Boltzmann transport with scattering in proportion to the density of states (r2SCAN's bands fitted to HSE06's, with spin-orbit coupling) predicts that AlGaGeN4Zn (space group I-4) (temperature: 600, bands: hse06, doping: 21) has a Seebeck coefficient with 10²¹ holes per cm³ at 600 K, with scattering in proportion to the density of states of 140 μV/K.